| Compound | Symmetry | Case | measured | Functional | Remark | Result |
|---|---|---|---|---|---|---|
| Rh3LaSi2 | P6/mmm, hexagonal | - | - | LDA | - | mean atomic volume 16 Å3/atom |
| AlGaBN3 | Cmcm, orthorhombic | - | - | rev-vdW-DF2 | - | E_form -0.7 eV atom⁻¹ |
| ordered Sc0.25Al0.25In0.5N | P2/m, monoclinic | +2% (001) biaxial strain | - | GLLB-SC | - | theoretical smallest valence-to-conduction band gap at the same k-point 1.927 eV |
| NaKNiF4 | I4mm | - | - | LDA+U | - | magnetization M 0.3 μB per atom |
| Ta4GeC3 | P-43m, cubic | - | - | GGA-PBE | - | density of states within about 0.2 eV of the Fermi energy 0.370 states/eV per atom |
| InPS2Te2 | C2, monoclinic | - | - | GW (G0W0 from PBE) | - | theoretical band gap 0.8 eV |
| SnCuAg2 | Pmm2, orthorhombic | +2% (001) biaxial strain | - | GGA-PBE | - | a-axis length 4.812 Å; unit cell dimension b 6.107 Å; cell length c 4.964 Å; ρ 9.061 g/cc; average distance from each atom to its closest neighbor 2.861 Å; d_min(Cu–first shell) 2.877 Å |
| W3MoO12 | Pmm2 | -3% biaxial strain in the (001) plane | - | GGA-PBEsol | doubtful | energy relative to the unstrained structure 34.37 meV/atom |
| nickel phosphorus trisulfide | C2/m, monoclinic | - | - | LDA | - | mean atomic volume 17 Å3/atom |
| Mo2Pt4NiSi5 | Pm | +2% uniaxial strain along [001] | - | r²SCAN | - | a-axis length 5.477 Å; unit cell dimension b 3.380 Å; cell length c 9.565 Å; ρ 10.99 g/cc; average distance from each atom to its closest neighbor 2.423 Å; d_min(Mo–first shell) 2.474 Å |
| GaIn5Se6 | - | two-dimensional (2D) nanosheet, +3% in-plane biaxial strain | - | GGA-PBEsol | - | EA 4.7 eV |
| Sb2Se3 | Pnma | - | smallest direct gap = 1.17 eV (orthorhombic, 298 K) | HSE06@PBE | - | theoretical smallest valence-to-conduction band gap at the same k-point 1.245 eV |